First-principles data

Compound, Case, Theory, Remark, log10 of the reaction rate per free site in s⁻¹ from the gas at 1 Torr and 400 °C, log10 of the reaction rate per free site in s⁻¹ from the gas at 1 Torr and 600 °C, log10 of the reaction rate per free site in s⁻¹ from the gas at 1 Torr and 800 °C, log10 of the reaction rate per free site in s⁻¹ from the gas at 1 Torr and 1000 °C, log10(k/s⁻¹) from the adsorbed state at 400 °C, log10(k/s⁻¹) from the adsorbed state at 600 °C
Cl-terminated Si(001)-(2×1) except at the reaction site, "reaction SiH3CH3(g) → SiH2CH3* + H* (dissociative adsorption) at the two atoms of one dimer (bare Si and bare Si), A = 2.36 nm² per surface cell", transition-state theory on rev-vdW-DF2//r2SCAN+rVV10, r2SCAN+rVV10 missed its lab check on barriers, 4.1, 3.6, 3.4, 3.2, 10.2, 10.7